Simulation summary

When Ca1 Ge1 Se2 (Pmc2$_1$) is calculated with r2SCAN shifted to the HSE06 gap, the refractive index at 589 nm for light polarized along a is 4.29, the n$_b$(589 nm) is 3.59 and the real part of the refractive index for E ∥ c at 589 nm is 3.38.
We ran r2SCAN+rVV10 shifted to the HSE06 gap on AgGaI3Br (P1) and found that its 589 nm refractive index for polarization 15° off the c-axis is 2.11, its index of refraction at 46° to the b-axis for a wavelength of 589 nm is 2.16 and its n(589 nm) at 53° from the a axis is 2.17.